DFT results

r²SCAN+rVV10 predicts that HgGe4I8 (space group C2/m, no. 12) has a formation energy of -0.21 eV/atom.